First-principles data

B3LYP-D4/C-PCM predicts that the second transition state in the aqueous cleavage of the Ga-N bond of Ga(OH)F(H2O)-NHGa(OH)2(H2O) (a cluster model of GaN) by F⁻ (3 further explicit waters, etchant at 1 mol/L, a path on which the metal first binds the new group; at this point: Ga-N breaks) has a distance between the central Ga and the leaving N of 2.946 Å and a magnitude of the imaginary frequency ν‡ of 151 cm⁻¹.